Computed values

The point defect $\mathrm{N_{O}}$ in cubic O$_{3}$SrTi (space group Pm$\bar{3}$m) was studied in DD-RSH-CAM, where its minimum N–O interatomic distance in charge state +3 equals 1.24 Å, its magnitude of the N displacement from its lattice site for defect charge +3 equals 0.29 Å, its minimum N–O interatomic distance in charge state +2 equals 1.34 Å, its magnitude of the N displacement from its lattice site for defect charge +2 equals 0.10 Å, its minimum N–Ti interatomic distance in charge state -1 equals 1.86 Å and its magnitude of the N displacement from its lattice site for defect charge -1 equals 0.01 Å.